Task: estimate the r2SCAN molecular dynamics result for the recoil ejection of AlF from the surface of initially bare Al(110), then modified (added F: 13.3 per nm²) (kick along the outward normal to the group AlF as a whole with ligands that it shared with its neighbours, which has 1 Al-Al, 5 Al-F and 1 F-Al bonds to the surface and whose Al lies 2.37 Å below the highest atom, 0.90 nm² cell at 0 K, one trajectory after a recoil of 12.36 eV).
Answer: force pulling the AlF fragment back toward the surface at 7.68 fs 6.46 eV/Å, force pulling the AlF fragment back toward the surface at 16.6 fs 6.08 eV/Å, force pulling the AlF fragment back toward the surface at 27.33 fs 3.88 eV/Å, force pulling the AlF fragment back toward the surface at 39.33 fs 2.68 eV/Å, force pulling the AlF fragment back toward the surface at 55.7 fs 1.38 eV/Å and force pulling the AlF fragment back toward the surface at 76.85 fs 1.05 eV/Å